DFT results

WC run on K4AuI2Cl [Cmmm] (remark: doubtful: it includes the strain energy of another functional's geometry) finished: ΔE relative to the P1̄ configuration = 6.883 meV/atom
PBEsol+D3 run on ordered SnS₁.₅Se₀.₅ [P1] (remark: doubtful: it includes the strain energy of another functional's geometry) finished: ΔE relative to the P1̄ configuration = 1.850 meV/atom
OFR2 run on InPdF₆ [P2/c] (remark: doubtful: it includes the strain energy of another functional's geometry) finished: ΔE relative to the P1̄ configuration = -35.59 meV/atom
LDA (VWN) run on ZrCuF₆ [P2₁/c] (remark: doubtful: it includes the strain energy of another functional's geometry) finished: ΔE relative to the P1̄ configuration = 98.89 meV/atom